DFT results

compound & space group & lab value & theory & formation energy per atom [eV atom⁻¹] \\
\hline
zinc-blende indium(III) arsenide & - & formation enthalpy -57.7 kJ/mol (zincblende, 300 K) & r2SCAN+rVV10 & -0.36 \\
Mg4CdTeSe4 & Imm2 & - & r2SCAN+rVV10 & -1.23 \\